DFT results

crystal; symmetry; system; theory; remark; result
diamond cubic Si; Fd3̄m, no. 227; N–Sn defect pair (NSi–SnSi), charge -1, Cs but nearly C3v symmetry, local vibrational mode: the 2nd highest of 2; r²SCAN; -; "isotopic shift in harmonic frequency on replacing the defect's ¹⁴N with ¹⁵N -16.9 cm⁻¹; harmonic frequency shift on substituting ³⁰Si for ²⁸Si at a neighboring site 1.84 Å from the defect N atom -2.7 cm⁻¹"
monoclinic HfO₂; P2₁/c, no. 14; N–Sn defect pair (NO–SnHf), charge +4, at a 3-fold site of O, C1 symmetry, local vibrational mode: the 2nd highest of 2, an asymmetric O-N-O stretch; r²SCAN; its lab check passed, but had no case like this; "isotopic shift in harmonic frequency on replacing the defect's ¹⁴N with ¹⁵N -17.4 cm⁻¹; Δω_harm (¹⁶O → ¹⁸O at an O site 1.38 Å from the defect N) -13.3 cm⁻¹"
alpha-quartz O₂Si; P3₂21, no. 154; B–P defect pair (BSi–PSi), charge 0, C1 symmetry, local vibrational mode: the 3rd highest of 6, mainly a stretch of O-P; r²SCAN; its lab check passed, but had no case like this; "harmonic vibrational frequency shift on substituting ¹⁰B for the defect's ¹¹B 1.5 cm⁻¹; Δω_harm (¹⁶O → ¹⁸O at an O site 1.46 Å from the defect P) -32.1 cm⁻¹"
4H-CSi; -; B–C defect pair (BSi–CSi), 4H polytype, charge +1, C1 symmetry, local vibrational mode: the 5th highest of 5 found about its light atoms, mostly of atoms other than the defect's C and B, in a phonon gap; r²SCAN; "its lab check passed, but had no case like this; the structure may be metastable in r2SCAN; the structure changed as it relaxed; further local modes may be missing"; harmonic vibrational frequency shift on substituting ¹⁰B for the defect's ¹¹B 1.8 cm⁻¹
sapphire (Al₂O₃); -; N–vacancy defect pair (NO–VAl), charge +4, C1 symmetry, local vibrational mode: the highest of 3, mainly a stretch of O-N; r²SCAN; its lab check passed, but had no case like this; "isotopic shift in harmonic frequency on replacing the defect's ¹⁴N with ¹⁵N -33.7 cm⁻¹; Δω_harm (¹⁶O → ¹⁸O at an O site 1.20 Å from the defect N) -30.5 cm⁻¹"